| formula | space group | system | functional | result | experimental value |
|---|---|---|---|---|---|
| Ag | C2/m | ISPIN = 1 | r2SCAN+rVV10 | volumetric mass density 9.77 g/cm³; cohesive energy 3.09 eV per atom; total DOS at the Fermi energy 0.249 per eV per atom | Ag (cubic close-packed, Fm-3m): density 10.5 g/cm³; Ag (fcc, Fm-3m): cohesive energy 284.6 kJ/mol |
| TiSc₃C₂ | P4̄m2 | - | DFT (r2SCAN) | volumetric mass density 3.48 g/cm³; energy above the convex hull of competing phases 53 meV per atom; cohesive energy 5.92 eV per atom; total DOS at the Fermi energy 0.43 per eV per atom | - |
| Zr₂HfN₂ | R3̄m | - | DFT (r2SCAN) | volumetric mass density 9.00 g/cm³; energy above the convex hull of competing phases 24 meV per atom; cohesive energy 7.05 eV per atom; total DOS at the Fermi energy 0.37 per eV per atom | - |
| LaCaSi₂ | Pmmn | - | DFT (r2SCAN) | volumetric mass density 3.93 g/cm³; energy above the convex hull of competing phases 16 meV per atom; cohesive energy 4.55 eV per atom; total DOS at the Fermi energy 0.50 per eV per atom | - |
| La₅NaS₈ | I4̄ | - | r2SCAN+rVV10 | volumetric mass density 4.89 g/cm³; energy above the convex hull of competing phases -18 meV per atom; cohesive energy 5.79 eV per atom | - |
| Co₄₇Si₂₃BH | Pm | - | DFT (r2SCAN) | volumetric mass density 7.64 g/cm³; energy above the convex hull of competing phases 38 meV per atom; cohesive energy 4.97 eV per atom; total DOS at the Fermi energy 0.48 per eV per atom | - |
| InBa₂LiTe₃ | Cmce | - | DFT (r2SCAN) | volumetric mass density 4.97 g/cm³; energy above the convex hull of competing phases 108 meV per atom; cohesive energy 3.55 eV per atom | - |
| ZnMnGe | Amm2 | - | DFT (r2SCAN) | volumetric mass density 6.63 g/cm³; energy above the convex hull of competing phases 111 meV per atom; cohesive energy 2.86 eV per atom; total DOS at the Fermi energy 0.27 per eV per atom | - |
| Ni₃GeBi | P6̄m2 | - | r2SCAN+rVV10 | volumetric mass density 10.47 g/cm³; cohesive energy 4.36 eV per atom; total DOS at the Fermi energy 0.46 per eV per atom | - |
| Al₃Hf₂C₄ | P6₃/mmc | - | DFT (r2SCAN) | volumetric mass density 7.65 g/cm³; energy above the convex hull of competing phases 0 meV per atom; cohesive energy 6.61 eV per atom; total DOS at the Fermi energy 0.09 per eV per atom | - |
| Hf₂MnSrS₆ | C2/m | - | DFT (r2SCAN) | volumetric mass density 4.62 g/cm³; energy above the convex hull of competing phases 6 meV per atom; cohesive energy 5.36 eV per atom | - |
| PtPd₂Ta | I4/mmm | - | DFT (r2SCAN) | volumetric mass density 15.94 g/cm³; energy above the convex hull of competing phases 26 meV per atom; cohesive energy 6.05 eV per atom; total DOS at the Fermi energy 0.37 per eV per atom | - |